Calculations on the Siᵢ defect in CuAu-I GaAlAs₂ (alloy with an ordered atomic arrangement) with DD-RSH-CAM (remark: a lower state may be missing; a charge may not be stable; this method missed its lab check) yield a transition level (2-/0) above Ev of 1.83 eV and a transition level (2-/0) below Ec of 0.18 eV.
Calculations on MoBr4 adsorbed on Si-terminated tetragonal MoSi2(112) precovered with 6.5 CH3 per nm² (1.24 nm² cell) with r²SCAN+rVV10//rev-vdW-DF2 (remark: the same calculation in rev-vdW-DF2 missed its lab check on clean surfaces; the surface itself rearranges; the layer rearranges into a higher form than its reference, and a lower one may exist; an adsorbed state may be short-lived; it may split as it lands; the layer has a lower arrangement that the search missed; may include a further rebuilding of the surface; it binds differently on the clean surface) yield a change in adsorbate binding energy from the clean surface (positive = weakened, negative = strengthened) of 2.89 eV.